1. GaSiSnY (P4/mmm), +2% equibiaxial strain in (110): HISS volume 21.6 Å³ per atom
2. AsGa₂In₂Sb₃ (R3̄m), uniaxial strain ∥ [0001]: -2.25%: r²SCAN mean lateral strain ε_lat 0.931 %
3. BrClO₆Tl₂ (R3m): BLYP bulk modulus B_0 13 GPa
4. Cu₂O₃Sr (Pmmn): DFT-LDA near-Fermi-level density of states (DOS, window half-width ≈ 0.4 eV) 0.303 states/eV per atom
5. FeRh4ZnSn2 (P4/mmm): GGA-PBEsol (remark: not the ground state) bulk modulus B_0 198 GPa
6. AsBiRb₂Sn₂ (P3m1): GGA-PBEsol (remark: without LO-TO splitting) highest phonon wavenumber at q = 0 (without LO–TO splitting) 188 cm^-1
7. RuY (Pm3̄m): SCAN volume 19.4 Å³ per atom
8. IrLa₄O₇ (C2/m): vdW-DF-cx near-Fermi-level density of states (DOS, window half-width ≈ 0.4 eV) 0.252 states/eV per atom
9. LaMnNP (P4/nmm), moments aligned ferromagnetically: TM net magnetic moment μ 0.41 μ_B/atom
10. GaPu (Pm3̄m): r2SCAN+SOC net magnetic moment μ 2.63 μ_B/atom
11. AcNaPb₂S₄ (Cccm): r²SCAN E − E(I4/mmm ordering) 21.26 meV per atom
12. ordered InAs₀.₅Sb₀.₅ (F4̄3m): SCAN (remark: doubtful: it includes the strain energy of another functional's geometry) formation energy from the elements -0.23 eV per atom
13. wurtzite cadmium selenide (P6₃mc), uniaxial strain ∥ [11̄00]: -1.2%: HSE calculated minimum vertical band gap 1.502 eV, orientationally averaged effective hole mass (harmonic average) 0.323 mₑ, elastic strain energy 0.609 meV per atom, σ_uniaxial (tensile > 0) -0.538 GPa [lab value: unstrained CdSe (P63mc): band gap 1.7 eV (bulk), hole mass 0.6 m_e]
14. PbIr2S6 (P-31m): SevenNet-l3i5 (machine-learned potential) formation energy from the elements -0.20 eV per atom
15. Au₃Hg₂In₃Se₈ (P4̄): GGA-PBEsol formation energy from the elements -0.24 eV per atom
16. BeNaSb (P4/nmm): SevenNet-0 (machine-learned potential) formation energy from the elements -0.20 eV per atom
17. La4PSbAs2 (Cmmm), -2.25% biaxial strain in the (001) plane: GGA-PBEsol volume 28.4 Å³ per atom
18. Nb₃PtS₈ (P3̄m1): HSE06+D3(BJ) calculated bandgap energy 0.00 eV
19. MnPd₈ (I4/mmm), collinear AFM, moments changing sign from one (001) plane to the next: HSE12s calculated bandgap energy 0.00 eV
20. CsMnO₄Rb₂ (I4̄2m), under an applied pressure of 0.5 GPa: ωB97X net magnetic moment μ 0.25 μ_B/atom
21. CaCdPH (P63mc), +2% biaxial strain in the (0001) plane: PET-OMat-S (machine-learned potential) volume 19.7 Å³ per atom
22. carbon ditelluride (CTe₂) (P4₂/mnm), under an applied pressure of 1 GPa: HSE06+D3 calculated minimum vertical band gap 1.969 eV
23. Ga4AlBP6 (P3m1): GW (G₀W₀@HSE06) calculated bandgap energy 1.79 eV
24. AlCo₃NiTa (R3m): PET-OMat-S (machine-learned potential) lowest Γ-point phonon frequency excluding acoustic modes (imaginary reported as negative) -34.48 cm^-1